First-principles data

Compound; Space group; System; Functional; Remark; Result
NiCu2Sn2; P-6m2; +2.4% shear strain between [1-100] and [0001]; r2SCAN; -; "average nearest-neighbour interatomic distance 2.507 angstrom; shortest Cu–neighbor distance in the first coordination shell 2.518 angstrom; maximum distance from Cu to its first-shell neighbors 2.816 angstrom"
rhombohedral In₃B₂As₅; R3m; -; r2SCAN; -; volume per atom 22 A^3/atom
orthorhombic NiPd₅In₂Sn₄; Immm; -; r2SCAN; -; "DOS within ~0.4 eV of EF 0.339 states/eV per atom; maximum zone-centre vibrational frequency of the computational cell 233.9 1/cm; excess enthalpy over a mechanical mixture of P6/mmm Ni₃InSn₂ and P6/mmm Pd₃InSn₂ 11.87 meV/atom"
Cu2CdGeTe4; I-42m; on the lattice of Cu2ZnGeTe4; HSE06; -; calculated band gap 0.8 eV
Nb2GaC MAX phase; P63/mmc; +1.5% biaxial strain in the (0001) plane, other dimensions held; HSE06; without LO-TO splitting; ω_max(Γ) 642 1/cm
trigonal GaAlAs₂; P3m1; +1% biaxial strain in the (0001) plane; PBEsol+D3(BJ); -; "E(ε) − E(0) 2.309 meV/atom; average in-plane stress (tensile positive) 1.653 GPa"
tetragonal ScGeS; P4/nmm; -; PET-MAD-S 1.6 (machine-learned potential); -; enthalpy of formation -1.4 eV/atom
Sc3AsS2Se4; Cm; +2.25% uniaxial strain along [010]; HSE06+D3(BJ); -; "calculated minimum vertical band gap 1.584 eV; E(ε) − E(0) 3.683 meV/atom; stress along the uniaxial loading direction (positive for tension) 2.404 GPa"
monoclinic SrP₄; P2₁/c; -; HLE16; -; calculated minimum vertical band gap 1.381 eV
tetragonal BeZn₃Te₄; P4̄m2; -1.2% biaxial strain in the (100) plane; PBEsol; -; "lowest optical phonon frequency at Γ (imaginary shown as negative) 47.25 1/cm; mean electronic dielectric constant ε∞ 8.620; mean long-wavelength refractive index 2.936"
orthorhombic La₂Co₄B₂SiGe; Amm2; -; r2SCAN+rVV10; -; enthalpy of formation -0.5 eV/atom
rhombohedral Be₂Cd₃STe₄; R3m; -; HSE06; -; "ρ_calc 5.287 g/cc; average nearest-neighbour interatomic distance 2.548 angstrom; a-axis length 4.265 angstrom; unit-cell edge length c 53.70 angstrom; average Be-site bond length (4 nearest neighbors) 2.506 angstrom"
monoclinic AsSeBr; P2₁/m; -; AFQMC; -; cohesive energy of the solid 2.610 eV/atom
In2AlN3; P-3m1; -2.4% biaxial strain in the (0001) plane; PBEsol; -; volume per atom 11 A^3/atom
rhombohedral Sc₂RuCo₃; R3̄m; -; MACE-MPA-0 (machine-learned potential); -; enthalpy of formation -0.3 eV/atom
cubic HfV₄W; F4̄3m; on the lattice of TiV4W; PBEsol; -; lowest optical phonon frequency at Γ (imaginary shown as negative) 159.8 1/cm